{"compound": "cadmium monoxide (CdO)", "space_group": "Fm-3m, #225", "method": "LDA", "DOS within ~0.2 eV of EF [states/eV per atom]": 0.211, "average Fermi velocity [10⁵ m/s]": 2.370}
{"compound": "Zr2PdNiCu2In2", "space_group": "P-4m2, #115", "method": "revTPSS", "DOS within ~0.2 eV of EF [states/eV per atom]": 0.408}
{"compound": "Sc3NiAl5", "space_group": "P-62m, #189", "method": "LDA", "DOS within ~0.2 eV of EF [states/eV per atom]": 0.367}
{"compound": "TaWNiCu", "space_group": "Pmmm, #47", "method": "r²SCAN", "DOS within ~0.2 eV of EF [states/eV per atom]": 0.717, "average Fermi velocity [10⁵ m/s]": 3.970}
{"compound": "CaZnSn", "space_group": "P63mc, #186", "system": "1 GPa", "method": "MS2", "DOS within ~0.2 eV of EF [states/eV per atom]": 0.122}
{"compound": "CuInSn", "space_group": "P63mc, #186", "method": "r²SCAN", "DOS within ~0.2 eV of EF [states/eV per atom]": 0.408, "Drude plasma energy ħω_p averaged over directions [eV]": 7.432, "Drude ħω_p (ab-plane component) [eV]": 7.525, "intraband plasma energy for polarisation parallel to the c axis [eV]": 7.242, "directionally averaged resistivity–mean free path product [10⁻¹⁶ Ω m²]": 9.979, "resistivity–mean free path product in the basal plane [10⁻¹⁶ Ω m²]": 9.976}
{"compound": "SrSn5", "space_group": "P6/mmm, #191", "method": "PBEsol", "remark": "doubtful", "DOS within ~0.2 eV of EF [states/eV per atom]": 0.465}
{"compound": "WRu3Al2", "space_group": "P4/mmm, #123", "method": "r²SCAN", "DOS within ~0.2 eV of EF [states/eV per atom]": 0.494}
{"compound": "Au2CuSn", "space_group": "R3m, #160", "system": "under biaxial strain of -1.5% in the (10-10) plane, other dimensions fixed", "method": "HSE06", "DOS within ~0.2 eV of EF [states/eV per atom]": 0.266, "average Fermi velocity [10⁵ m/s]": 12.15, "strain-induced change in total energy [meV/atom]": 5.469, "avg. in-plane stress (+ = tension) [GPa]": -3.185}
{"compound": "HfAu5Al4", "space_group": "P4/mmm, #123", "method": "r²SCAN", "DOS within ~0.2 eV of EF [states/eV per atom]": 0.377}
{"compound": "Ti2ZnGe3", "space_group": "Amm2, #38", "system": "biaxially strained by -2% in the (100) plane", "method": "r²SCAN", "DOS within ~0.2 eV of EF [states/eV per atom]": 0.465, "strain-induced change in total energy [meV/atom]": 8.377, "avg. in-plane stress (+ = tension) [GPa]": -4.460}
{"compound": "Re3Si4", "space_group": "I4/mmm, #139", "system": "4 GPa", "method": "SG4", "DOS within ~0.2 eV of EF [states/eV per atom]": 0.383}
{"compound": "Hf4CN3", "space_group": "Cmmm, #65", "system": "in the unit cell of Ti4CN3", "method": "r²SCAN", "DOS within ~0.2 eV of EF [states/eV per atom]": 0.202}
{"compound": "YCo3B2", "space_group": "P6/mmm, #191", "method": "LAK", "DOS within ~0.2 eV of EF [states/eV per atom]": 0.505}
{"compound": "CaLaZr2O6", "space_group": "R32, #155", "method": "HSE06", "DOS within ~0.2 eV of EF [states/eV per atom]": 0.295}
{"compound": "dicopper tin trisulfide (Cu2SnS3)", "space_group": "Imm2, #44", "system": "6 GPa", "method": "BEEF-vdW", "DOS within ~0.2 eV of EF [states/eV per atom]": 0.049}
{"compound": "PdNiGe", "space_group": "P4/nmm", "system": "+0.5% uniaxial strain along [001]", "method": "rMS-RPBEl", "DOS within ~0.2 eV of EF [states/eV per atom]": 0.170, "strain-induced change in total energy [meV/atom]": 0.261, "stress along the uniaxial loading direction (positive for tension) [GPa]": 0.974}
{"compound": "TiCuB", "space_group": "P-3m1, #164", "system": "in the unit cell of TiAuB", "method": "HISS", "DOS within ~0.2 eV of EF [states/eV per atom]": 0.441}
{"compound": "V2Ir3Ga", "space_group": "P4/mmm, #123", "method": "r²SCAN", "DOS within ~0.2 eV of EF [states/eV per atom]": 0.767}
{"compound": "MgTiAuCu", "space_group": "F-43m, #216", "method": "rVV10", "DOS within ~0.2 eV of EF [states/eV per atom]": 0.610, "average Fermi velocity [10⁵ m/s]": 3.529, "isotropic shear modulus μ (Hill approximation) [GPa]": 41.24, "E_VRH [GPa]": 109.8, "second-order elastic constant C11 [GPa]": 133.3, "second-order elastic constant C12 [GPa]": 96.63}
{"compound": "Si5C", "space_group": "P3m1, #156", "method": "WC", "DOS within ~0.2 eV of EF [states/eV per atom]": 0.135}
{"compound": "LaCu2Zn2", "space_group": "I4/mmm, #139", "system": "biaxially strained by +1% in the (110) plane", "method": "HSE06", "DOS within ~0.2 eV of EF [states/eV per atom]": 0.509, "strain-induced change in total energy [meV/atom]": -0.086, "avg. in-plane stress (+ = tension) [GPa]": 0.305}
{"compound": "SrCaPt2Ga", "space_group": "Imm2, #44", "system": "under biaxial strain of -1.5% in the (010) plane, other dimensions fixed", "method": "TM", "DOS within ~0.2 eV of EF [states/eV per atom]": 0.400}
{"compound": "Ti3TaO", "space_group": "Pm-3m", "method": "HSE06", "DOS within ~0.2 eV of EF [states/eV per atom]": 0.321, "isotropic shear modulus μ (Hill approximation) [GPa]": 95.14, "E_VRH [GPa]": 244.6, "second-order elastic constant C11 [GPa]": 259.0, "second-order elastic constant C12 [GPa]": 155.7, "second-order elastic constant C44 [GPa]": 143.1}
{"compound": "TaW3Nb2", "space_group": "Cmm2", "method": "r²SCAN+SOC", "DOS within ~0.2 eV of EF [states/eV per atom]": 0.733}
{"compound": "Ni5Sb", "space_group": "Cmmm, #65", "method": "PBEsol", "DOS within ~0.2 eV of EF [states/eV per atom]": 1.245, "isotropic shear modulus μ (Hill approximation) [GPa]": 76.01, "E_VRH [GPa]": 203.0, "Poisson's ratio νH in the Hill approximation": 0.335, "longitudinal wave speed cL in a polycrystal [km s⁻¹]": 5.592, "polycrystalline transverse sound velocity [km s⁻¹]": 2.784}
{"compound": "AuZn2Ge", "space_group": "P63/mmc", "method": "PBEsol", "DOS within ~0.2 eV of EF [states/eV per atom]": 0.382}
{"compound": "HfZnAl2", "space_group": "I4/mmm, #139", "system": "in the unit cell of TaZnAl2", "method": "AM05+SOC", "DOS within ~0.2 eV of EF [states/eV per atom]": 0.650, "average Fermi velocity [10⁵ m/s]": 4.615}
{"compound": "ZrVAg", "space_group": "P4/nmm, #129", "system": "5 GPa", "method": "r²SCAN", "DOS within ~0.2 eV of EF [states/eV per atom]": 0.775}
{"compound": "Ba2ZnAu", "space_group": "P3m1, #156", "method": "SG4", "DOS within ~0.2 eV of EF [states/eV per atom]": 1.067, "Drude plasma energy ħω_p averaged over directions [eV]": 2.740, "Drude ħω_p (ab-plane component) [eV]": 2.718, "intraband plasma energy for polarisation parallel to the c axis [eV]": 2.785, "directionally averaged resistivity–mean free path product [10⁻¹⁶ Ω m²]": 20.44, "resistivity–mean free path product in the basal plane [10⁻¹⁶ Ω m²]": 21.83}
{"compound": "Mn2PtB2", "space_group": "Cmmm, #65", "method": "PBEsol", "remark": "doubtful: it relaxed to a cell whose proportions differ from the given one's by over 8%", "DOS within ~0.2 eV of EF [states/eV per atom]": 0.790, "spin polarisation in the vicinity of the Fermi level [%]": 0.67, "isotropic shear modulus μ (Hill approximation) [GPa]": 99.46, "E_VRH [GPa]": 264.1, "highest spin magnetic moment among all atomic sites [Bohr magnetons]": 1.839, "Poisson's ratio νH in the Hill approximation": 0.328}
{"compound": "Ga3Al2N4As", "space_group": "R3m, #160", "method": "r²SCAN", "remark": "doubtful", "DOS within ~0.2 eV of EF [states/eV per atom]": 0.130}